Computed values

With mBEEF, we obtain for Mn substituting for Ru in RuCo2Al3 (P4/mmm) (1 in 4) (remark: doubtful) a DOS within ~0.4 eV of E_F of 0.307 states/eV per atom, a spin polarisation near the Fermi level of -12.15 %, a net magnetic moment of the simulation cell (spin only) of 3.842 μB and a largest atomic spin magnetic moment of 3.244 μB.
Calculations on Cl on the Se site (8-fold site) in Pd3Se2 (Cmcm) (substituted fraction x = 1/12) with HSE06 (remark: doubtful: it includes the strain energy of another functional's geometry) yield a substitution energy E_sub of 0.45 eV.
With LDA, we obtain for a sheet of SiP (R3m) (1 layer) an electron affinity of 4.82 eV.
With r²SCAN, we obtain for the (010) surface of Hf2CoSi2 (C2/m) (3.8 Å film) a DOS within ~0.2 eV of E_F of 0.792 states/eV per atom.
Calculations on MoO2 (Fm-3m) with PBEsol yield a computed largest E_g near the Fermi energy of 0.210 eV and a computed E_LUMO − E_HOMO of 0.210 eV.
With r²SCAN, we obtain for Nb2Co3Ag(010) (Ama2) (film 12.4 angstroms in thickness) a DOS within ~0.2 eV of E_F of 1.173 states/eV per atom.
With LDA, we obtain for Ba4In4As3P (Pm) (remark: doubtful: it includes the strain energy of another functional's geometry) an enthalpy of mixing ΔH_mix from the Pnma end members BaInP and BaInAs of 1.015 meV/atom.
With r²SCAN, we obtain for a neutral Ba vacancy in Cs2BaThS4 (P2/m) (32-atom cell) an average outward displacement of the defect's nearest neighbors of 0.095 Å and a maximum displacement of a host atom from its unrelaxed position of 0.168 Å.
With LDA, we obtain for the (110) surface of Ca2AuGa (Fm-3m) (10.2 Å film) a workfunction of 3.36 eV.
With HSE06, we obtain for ordered MoTe0.25S1.75 (R3m) (remark: doubtful: it includes the strain energy of another functional's geometry) an enthalpy of mixing ΔH_mix from the R3m end members MoS2 and MoTe2 of 6.876 meV/atom.
With HSE12+SOC, we obtain for Al2AsBi(110) (I-42d) (film 10.6 angstroms in thickness) a computed bandgap energy of 0.93 eV.
Calculations on K2HgTe2(001) (C2/m) (film 8.4 angstroms in thickness) with PBEsol+D3 yield an electron affinity of 2.12 eV.
Calculations on Sc2Au2Zn3(100) (C2/m) (film 13.2 angstroms in thickness) with HSE06 (remark: doubtful: it includes the strain energy of another functional's geometry) yield a surface energy γ of 1.37 J/m².
With LDA, we obtain for Cd on the Zn site in antiperovskite Co3ZnC (doped with 25% cadmium) a DOS within ~0.4 eV of E_F of 1.097 states/eV per atom, a spin polarisation near the Fermi level of -24.24 %, a net magnetic moment of the simulation cell (spin only) of 3.616 μB and a largest atomic spin magnetic moment of 0.326 μB.
Calculations on the neutral S self-interstitial in Cd2Zn4S3Se3 (P3m1) (48-site supercell, all Δμ = 0 relative to the elemental phases) with TM (remark: doubtful: it includes the strain energy of another functional's geometry) yield a ΔE_f of 1.11 eV.
Calculations on a neutral missing Al atom in ScGa3Al2N6 (P-4m2) (supercell size: 48 atoms) with r²SCAN yield a net magnetic moment of the simulation cell (spin only) of 1 μB and a largest atomic spin magnetic moment of 0.403 μB.